Calculated properties

[r2SCAN shifted to the HSE06 gap] MgAl3SiO6(BO3) (Pnma): refractive index along the a axis at 589 nm = 1.57, refractive index nb at 589 nm = 1.59, RI at 589 nm (along c) = 1.60
[r2SCAN+U shifted to the HSE06 gap] sodium barium chromium fluoride NaBaCrF₆ (P312, No. 149): ordinary-ray index of refraction at a wavelength of 589 nm = 1.45, RI at 589 nm (along c) = 1.46
[r2SCAN shifted to the HSE06 gap] actinium beryllium hydride AcBeH₅ (R3̄c, No. 167): ordinary-ray index of refraction at a wavelength of 589 nm = 2.33, RI at 589 nm (along c) = 2.47
[r2SCAN+rVV10 shifted to the HSE06 gap] C₁₀H₁₈Cl₂N₂O₄Zn (C2/c, No. 15): refractive index at 589 nm nearly normal to the ab plane = 1.59, refractive index nb at 589 nm = 1.65, real part of the refractive index at 589 nm with the electric field 6° off the a axis = 1.66
[r2SCAN+rVV10 shifted to the HSE06 gap] C10H13N5O4 (P21): real part of the refractive index at 589 nm with the electric field 5° off the a axis = 1.62, refractive index nb at 589 nm = 1.68, refractive index at 589 nm nearly normal to the ab plane = 1.86
[r2SCAN shifted to the HSE06 gap] sodium niobate (R3c, No. 161): ordinary-ray index of refraction at a wavelength of 589 nm = 2.22, RI at 589 nm (along c) = 2.13
[r2SCAN shifted to the HSE06 gap] CsF₆Po (R3̄m, No. 166): ordinary-ray index of refraction at a wavelength of 589 nm = 1.57, RI at 589 nm (along c) = 1.58
[r2SCAN+U shifted to the HSE06 gap] CsCoScF6 (C2/m): RI at 589 nm (along c) = 1.48, index of refraction for 589 nm light polarized perpendicular to the bc-plane = 1.50, refractive index nb at 589 nm = 1.51
[r2SCAN+rVV10 shifted to the HSE06 gap] rubidium sodium phosphide Rb₂NaP (P6₃/mmc, No. 194): ordinary-ray index of refraction at a wavelength of 589 nm = 3.39, RI at 589 nm (along c) = 3.13
[r2SCAN+rVV10 shifted to the HSE06 gap] Ag₂Ba₂Se₂Te (C2/m, No. 12): real part of the refractive index at 589 nm with the electric field 42° off the a axis = 2.81, refractive index nb at 589 nm = 2.87, refractive index at 23° from [001] at a wavelength of 589 nm = 3.13
[r2SCAN+rVV10 shifted to the HSE06 gap] cesium thallium arsenide Cs₂TlAs (Amm2, No. 38): refractive index along the a axis at 589 nm = 3.33, refractive index nb at 589 nm = 2.44, RI at 589 nm (along c) = 3.02
[r2SCAN shifted to the HSE06 gap] CaO₈TeTi₂ (C2/m, No. 12): refractive index along the a axis at 589 nm = 1.98, refractive index nb at 589 nm = 2.08, refractive index along c* at a wavelength of 589 nm = 2.18